DFT results

r2SCAN run on cubic BAs, P interstitial (Pᵢ), in the lowest form on its migration path (remark: not checked against measurements) finished: ΔV_rel (q = -1, EF = EV) = 22.5 Å3, relaxation volume (charge state -1, electron reservoir at the CBM) = 23.6 Å3
r2SCAN run on cobalt silicide (CoSi₂) in Fm-3m, Ge interstitial (Geᵢ) finished: Ω_rel (supercell size: 192 sites) = 12.4 Å3, shortest defect–Co distance = 2.42 Å, QTAIM charge of the Ge defect atom = 0.20 e
HSE06 run on β-Ga₂O₃ in C2/m, native O interstitial complexed with a native O interstitial (Oᵢ–Oᵢ), in its lowest form at each charge (remark: not checked against measurements) finished: ΔV_rel (q = -2, EF = EV) = 14.9 Å3, relaxation volume (charge state -2, electron reservoir at the CBM) = 0.1 Å3, sensitivity of the defect formation energy to biaxial tensile strain in the (001) plane, charge state -2, electron chemical potential at the VBM = -158 meV/%, strain coefficient of the formation energy for uniaxial stress along [100], tension positive, charge state q = -2, EF = VBM = 4 meV/%
PBEsol run on WC-type TaN, S dopant on a N site (S_N) (remark: not checked against measurements) finished: trace of the relaxation volume tensor = 8.6 Å3, dE_f/dε for biaxial strain in the (001) plane, tension positive = -303 meV/%, dE_f/dε (uniaxial stress ∥ [100], tensile ε > 0) = -107 meV/%
HSE06 run on wurtzite AlN in P6₃mc, H interstitial complexed with a Ge dopant on an Al site (Hᵢ–Ge_Al), in its lowest form at each charge (remark: the pair may not be bound; not checked against measurements) finished: ΔV_rel (q = -2, EF = EV) = 13.7 Å3, relaxation volume (charge state -2, electron reservoir at the CBM) = -0.2 Å3, sensitivity of the defect formation energy to biaxial tensile strain in the (001) plane, charge state -2, electron chemical potential at the VBM = -341 meV/%, strain derivative of the defect formation energy for uniaxial stress along [100] (tensile strain positive), charge state -2, EF at the VBM, minimum over defect orientations = -127 meV/%, strain coefficient of the formation energy (tension positive) for uniaxial loading along [100] with free lateral relaxation, most positive over orientations, charge -2, Fermi level at EV = -110 meV/%
r2SCAN run on TiN in Fm-3m, O trapped at a vacancy of Ti, O next to 3 Ti and 4 N (remark: rough, from a coarse k-mesh) finished: trace of the relaxation volume tensor = 5.5 Å3
r2SCAN run on W in Im-3m, bound vacancy–carbon pair, C next to 5 W (remark: rough, from a coarse k-mesh) finished: trace of the relaxation volume tensor = -2.9 Å3
r2SCAN run on cubic In₂O₃, Mg dopant on an In site (Mg_In), in its lowest form at each charge (remark: not checked against measurements) finished: ΔV_rel (q = -1, EF = EV) = -4.3 Å3, relaxation volume (charge state -1, electron reservoir at the CBM) = -9.7 Å3, sensitivity of the defect formation energy to biaxial tensile strain in the (001) plane, charge state -1, electron chemical potential at the VBM = 45 meV/%, strain derivative of the defect formation energy for uniaxial stress along [110] (tensile strain positive), charge state -1, EF at the VBM, minimum over defect orientations = 13 meV/%, strain coefficient of the formation energy (tension positive) for uniaxial loading along [110] with free lateral relaxation, most positive over orientations, charge -1, Fermi level at EV = 17 meV/%
DD-r²SCAN run on diamond cubic Si in Fd-3m, As on Si's site next to interstitial N, in its lowest form at each charge finished: relaxation volume ΔV_rel of the 0 charge state = 10.4 Å3, lower bound over defect orientations of the formation energy change per unit tensile biaxial strain in the (001) plane, defect charge 0 = -113 meV/%, largest (most positive or least negative) strain derivative of the formation energy among defect orientations, (001) biaxial tension, q = 0 = -19 meV/%, rate of change of the formation energy with uniaxial-stress tensile strain along [110], q = 0, lowest value over orientations = -99 meV/%, highest slope of formation energy vs. tensile strain among defect orientations, uniaxial stress along [110], charge 0 = 15 meV/%
RPBE run on face-centered cubic Rh, Ge-vacancy complex (v_Rh–Ge_Rh), in the lowest form on its migration path (remark: the same calculation in PBEsol missed its lab check) finished: trace of the relaxation volume tensor = -4.4 Å3
HSEsol run on ordered Hf₀.₅Zr₀.₅O₂ in Pc, zirconium–oxygen divacancy (v_Zr–v_O), an ordered alloy, in its lowest form at each charge (remark: not checked against measurements) finished: ΔV_rel (q = -2, EF = EV) = 5.9 Å3, relaxation volume (charge state -2, electron reservoir at the CBM) = 1.4 Å3, sensitivity of the defect formation energy to biaxial tensile strain in the (001) plane, charge state -2, electron chemical potential at the VBM = 1 meV/%, strain coefficient of the formation energy for uniaxial stress along [100], tension positive, charge state q = -2, EF = VBM = 25 meV/%
r2SCAN run on hexagonal GaN, Ge interstitial (Geᵢ), in the lowest form on its migration path (remark: a rival form or path lies close; not checked against measurements) finished: ΔV_rel (q = +2, EF = EV) = 21.1 Å3, relaxation volume (charge state +2, electron reservoir at the CBM) = 32.5 Å3
DD-r²SCAN run on monoclinic ZrO₂, C interstitial (Cᵢ), in the lowest form on its migration path (remark: not checked against measurements) finished: ΔV_rel (q = -2, EF = EV) = 13.7 Å3, relaxation volume (charge state -2, electron reservoir at the CBM) = 13.1 Å3
r2SCAN run on beta-Si₃N₄ in P6₃/m, O dopant on a N site complexed with an O dopant on a N site (O_N–O_N), in its lowest form at each charge (remark: the pair may not be bound; not checked against measurements) finished: ΔV_rel (q = +2, EF = EV) = -2.1 Å3, relaxation volume (charge state +2, electron reservoir at the CBM) = 2.5 Å3, sensitivity of the defect formation energy to biaxial tensile strain in the (001) plane, charge state +2, electron chemical potential at the VBM = 61 meV/%, strain coefficient of the formation energy for uniaxial stress along [100], tension positive, charge state q = +2, EF = VBM = 18 meV/%
PBEsol run on sinoite (Si₂N₂O), As interstitial (Asᵢ), in the lowest form on its migration path (remark: a rival form or path lies close; not checked against measurements) finished: ΔV_rel (q = -1, EF = EV) = 11.5 Å3, relaxation volume (charge state -1, electron reservoir at the CBM) = 1.2 Å3
HSE06 run on alpha-quartz SiO2 in P3221, As on O's site, in its lowest form at each charge (remark: not checked against measurements) finished: ΔV_rel (q = -1, EF = EV) = 37.3 Å3, relaxation volume (charge state -1, electron reservoir at the CBM) = 20.5 Å3, sensitivity of the defect formation energy to biaxial tensile strain in the (001) plane, charge state -1, electron chemical potential at the VBM = -150 meV/%, strain derivative of the defect formation energy for uniaxial stress along [100] (tensile strain positive), charge state -1, EF at the VBM, minimum over defect orientations = -100 meV/%, strain coefficient of the formation energy (tension positive) for uniaxial loading along [100] with free lateral relaxation, most positive over orientations, charge -1, Fermi level at EV = -57 meV/%
r2SCAN run on 3C-SiC in F-43m, F dopant on a C site (F_C), in its lowest form at each charge (remark: not checked against measurements) finished: ΔV_rel (q = +1, EF = EV) = 4.7 Å3, relaxation volume (charge state +1, electron reservoir at the CBM) = 4.3 Å3, lower bound over defect orientations of the formation energy change per unit tensile biaxial strain in the (001) plane, charge +1, Fermi level at VBM = -176 meV/%, maximum dE_f/dε over defect orientations for biaxial tensile strain in the (001) plane, q = +1, EF at the VBM = 81 meV/%, strain derivative of the defect formation energy for uniaxial stress along [110] (tensile strain positive), charge state +1, EF at the VBM, minimum over defect orientations = -93 meV/%, strain coefficient of the formation energy (tension positive) for uniaxial loading along [110] with free lateral relaxation, most positive over orientations, charge +1, Fermi level at EV = 91 meV/%
HSE06 run on indium gallium zinc oxide (InGaZnO₄) in P2/m, native O interstitial complexed with a native O interstitial (Oᵢ–Oᵢ), with its cations ordered, in its lowest form at each charge (remark: the pair may not be bound; not checked against measurements) finished: relaxation volume ΔV_rel of the 0 charge state = 19.2 Å3, formation energy sensitivity to equibiaxial tensile strain in the (001) plane for the defect with charge 0, ∂E_form/∂ε = -286 meV/%, slope of defect formation energy vs. axial tensile strain, uniaxial stress in the [100] direction, q = 0 = -58 meV/%
r2SCAN run on cubic Sc₂O₃ in Ia-3, N dopant on an O site (N_O), in its lowest form at each charge (remark: not checked against measurements) finished: ΔV_rel (q = +2, EF = EV) = 5.4 Å3, relaxation volume (charge state +2, electron reservoir at the CBM) = 8.1 Å3
HSE06 run on zinc-blende GaP in F-43m, interstitial Si, in the lowest form on its migration path (remark: a rival form or path lies close; not checked against measurements) finished: ΔV_rel (q = +2, EF = EV) = 21.8 Å3, relaxation volume (charge state +2, electron reservoir at the CBM) = 15.3 Å3
r2SCAN run on Cu in Fm-3m, Hf on a lattice site (Hf_Cu) (remark: the same calculation in PBEsol missed its lab check) finished: trace of the relaxation volume tensor = 10.8 Å3, dE_f/dε for biaxial strain in the (111) plane, tension positive = -141 meV/%, dE_f/dε (uniaxial stress ∥ [100], tensile ε > 0) = -19 meV/%
HSE06 run on monoclinic HfO₂, Li interstitial complexed with a N dopant on an O site (Liᵢ–N_O), in its lowest form at each charge (remark: the pair may not be bound; not checked against measurements) finished: ΔV_rel (q = +3, EF = EV) = 6.2 Å3, relaxation volume (charge state +3, electron reservoir at the CBM) = 6.4 Å3
r2SCAN run on nickel silicide (NiSi₂) in Fm-3m, Pt interstitial (Ptᵢ) (remark: the real crystal may never be dilute in its defects) finished: Ω_rel (supercell size: 192 sites) = 18.1 Å3, shortest defect–Si distance = 2.51 Å, QTAIM charge of the Pt defect atom = -1.10 e
HSE06 run on CaF2 in Fm-3m, interstitial Li, in the lowest form on its migration path (remark: not checked against measurements) finished: ΔV_rel (q = +1, EF = EV) = 6.9 Å3, relaxation volume (charge state +1, electron reservoir at the CBM) = 19.1 Å3